amorphous gallium zinc oxide with an atomic Ga:Zn ratio of 1:5, O atom (bonded to 1 Ga and 3 Zn at 1.85 to 2.40 Å), defect-free, melt-quenched sample 5 | r2SCAN with semicore states (remark: such values missed their lab check; a learned potential made the glass) | ¹⁷O quadrupolar coupling constant C_Q 3.56 MHz
amorphous indium gallium oxide with an atomic In:Ga ratio of 1:1, O atom (bonded to 3 In and 1 Ga; to 2 In and 1 Ga without the defect; 2.39 Å from the defect) at interstitial H (charge -1; as H on metal; nearest metals Ga at 1.8 Å, In at 2.1 Å, In at 2.3 Å, In at 3.0 Å and Ga at 3.3 Å) | HSE06 on r2SCAN geometries (remark: such values missed their lab check; a learned potential made the glass; usually not the lowest form at this charge) | ¹⁷O quadrupolar coupling constant C_Q 2.38 MHz
amorphous In-Zn oxide (In:Zn = 2:1), O atom (bonded to 2 In and 1 Zn at 1.97 to 2.14 Å), defect-free, quenched sample 6 | LAK on r2SCAN geometries (remark: such values missed their lab check; a learned potential made the glass) | ¹⁷O quadrupolar coupling constant C_Q 2.65 MHz
amorphous gallium zinc oxide with an atomic Ga:Zn ratio of 1:1, O atom (bonded to 2 Ga and 2 Zn at 1.92 to 2.08 Å), defect-free, melt-quenched sample 3 | LAK on r2SCAN geometries (remark: such values missed their lab check; a learned potential made the glass) | ¹⁷O quadrupolar coupling constant C_Q 2.85 MHz
amorphous indium gallium oxide with an atomic In:Ga ratio of 1:5, O atom (bonded to 3 Ga; 3.50 Å from the defect) at an O vacancy holding one H (charge -1; as H on metal; the missing O was bonded to 1 In and 2 Ga; nearest metals In at 1.8 Å, Ga at 2.0 Å, Ga at 2.2 Å, Ga at 3.3 Å and Ga at 3.5 Å) | LAK on r2SCAN geometries (remark: such values missed their lab check; a learned potential made the glass; metals trap two of the electrons, and in HSE06 such forms are almost never as stable as charge +1) | ¹⁷O quadrupolar coupling constant C_Q 5.30 MHz
amorphous In-Ga oxide (In:Ga = 2:1), O atom (bonded to 3 In and 1 Ga; 2.67 Å from the defect) at an O vacancy (charge 0; the missing O was bonded to 4 In; nearest metals In at 1.8 Å, In at 1.9 Å, In at 2.4 Å, In at 2.5 Å and Ga at 3.5 Å) | r²SCAN (remark: such values missed their lab check; a learned potential made the glass) | ¹⁷O quadrupolar coupling constant C_Q 2.21 MHz | asymmetry ηQ of the quadrupole coupling tensor 0.81
amorphous indium gallium oxide with an atomic In:Ga ratio of 1:2, O atom (bonded to 2 In and 1 Ga at 1.93 to 2.16 Å), defect-free, melt-quenched sample 6 | r2SCAN with semicore states (remark: such values missed their lab check; a learned potential made the glass) | ¹⁷O quadrupolar coupling constant C_Q 3.55 MHz
amorphous In-Ga-Zn oxide (In:Ga:Zn = 2:3:1), O atom (bonded to 2 In and 1 Ga; 3.26 Å from the defect) at an O vacancy (charge +2; the missing O was bonded to 2 In and 2 Ga; nearest metals Ga at 2.2 Å, In at 2.4 Å, In at 2.5 Å, Ga at 3.0 Å and Ga at 3.3 Å) | r²SCAN (remark: such values missed their lab check; a learned potential made the glass) | ¹⁷O quadrupolar coupling constant C_Q 4.86 MHz | asymmetry ηQ of the quadrupole coupling tensor 0.62